First-principles data

Formula & System & Method & Remark & Core-level Pt 4f7/2 binding energy (from the Fermi level, calibrated to one measured line) [eV] & Core-level Pt 4f7/2 binding-energy shift (relative to the substrate's own line) [eV] \\
\hline
pristine platinum (111) substrate & surface Pt atom (bonded to 9 Pt, and to Cl of the adsorbate; level with the adsorbate-free surface's top heavy atom; one of 4 alike) beside the adsorbed product of the step BCl3 → BCl2* + Cl*, adsorption density 0.94 nm⁻² & PBEsol ΔSCF on r2SCAN+rVV10 geometries & its lab check passed, but had no case like this; the program warned about the relaxation's electronic state; the product may have lower forms & 70.98 & -0.08 \\